Calculated properties

In6Te2SeS3 in Cm
functional: PBE+D3(BJ)
mean distance from Se to its 3 nearest neighbours: 2.635 Å
mean distance from Te to its 3 nearest neighbours: 2.809 Å

Bi4Se2S3Te in Cm
functional: PBE+D3(BJ)
mean distance from Se to its 3 nearest neighbours: 2.856 Å
mean distance from S to its 3 nearest neighbours: 2.841 Å

Sb3GaSe4Te2 in Cm
functional: r²SCAN+D3(BJ)
mean distance from Se to its 3 nearest neighbours: 2.796 Å

Sn2S3Se in Pm
functional: PBE+D3(BJ)
mean distance from Se to its 3 nearest neighbours: 2.698 Å